crystal & space group & system & method & result \\
\hline
orthorhombic cesium lead bromide (010) surface & Pnma & film thickness 4.5 Å & GGA-PBEsol & mean distance to the closest neighbouring atom 2.918 Å; z_max − z_min of the slab's atomic positions 5.161 Å; closest atom–atom distance 2.731 Å \\
ordered InTe0.5Se0.5 & R3m & two-dimensional crystal, 2-layer & PBE+D3(BJ) & mean distance to the closest neighbouring atom 2.755 Å; vertical height h between the lowest and highest atoms 14.13 Å; average spacing between adjacent layers 8.775 Å \\
BiSbSe2I2 & P21/m & two-dimensional crystal, 2-layer & PBE+D3(BJ) & mean distance to the closest neighbouring atom 2.851 Å; vertical height h between the lowest and highest atoms 11.48 Å; average spacing between adjacent layers 6.733 Å \\
3C-silver (111) surface & - & film thickness 9.6 Å & GGA-PBE & mean distance to the closest neighbouring atom 2.913 Å; z_max − z_min of the slab's atomic positions 7.119 Å; closest atom–atom distance 2.905 Å \\
FeCo2Ni & P4/mmm & (110) surface, 6.9 Å film & GGA-PBEsol & mean distance to the closest neighbouring atom 2.389 Å; z_max − z_min of the slab's atomic positions 5.390 Å; closest atom–atom distance 2.358 Å \\
MnP-type nickel monosilicide (001) surface & Pnma & film thickness 8.3 Å & GGA-PBEsol & mean distance to the closest neighbouring atom 2.258 Å; z_max − z_min of the slab's atomic positions 6.980 Å; closest atom–atom distance 2.229 Å \\
bct tin (100) surface & I4/mmm & film thickness 6.0 Å & GGA-PBEsol & mean distance to the closest neighbouring atom 3.113 Å; z_max − z_min of the slab's atomic positions 3.445 Å; closest atom–atom distance 3.113 Å \\
intermetallic PtAuSn8 (010) surface & C222 & film thickness 11.8 Å & GGA-PBE & mean distance to the closest neighbouring atom 2.816 Å; z_max − z_min of the slab's atomic positions 8.701 Å; closest atom–atom distance 2.770 Å \\
CaMn2PAs (11-20) surface & P3m1 & film thickness 7.5 Å & DFT-LDA & mean distance to the closest neighbouring atom 2.344 Å; z_max − z_min of the slab's atomic positions 6.049 Å; closest atom–atom distance 2.207 Å \\
intermetallic NiCoAl (110) surface & F-43m & film thickness 3.9 Å & GGA-PBE & mean distance to the closest neighbouring atom 2.328 Å; z_max − z_min of the slab's atomic positions 2.170 Å; closest atom–atom distance 2.314 Å \\
iridium platinum silicide (IrPtSi2) & P21/m & (001)-oriented surface, film thickness 6.1 Å & GGA-PBE & mean distance to the closest neighbouring atom 2.396 Å; z_max − z_min of the slab's atomic positions 4.674 Å; closest atom–atom distance 2.394 Å \\
tungsten mononitride (WN) & P63mc & (10-10)-oriented surface, film thickness 10.0 Å & GGA-PBEsol & mean distance to the closest neighbouring atom 1.981 Å; z_max − z_min of the slab's atomic positions 8.676 Å; closest atom–atom distance 1.948 Å \\